Within PET-MAD-S 1.6 (machine-learned potential), MoReS2Te2 (space group #44) is found to have a volume of 21.9 Å³/atom.
TiSi (titanium monosilicide) (space group #65) was studied in PET-MAD-S 1.6 (machine-learned potential), where its volume equals 14.5 Å³/atom.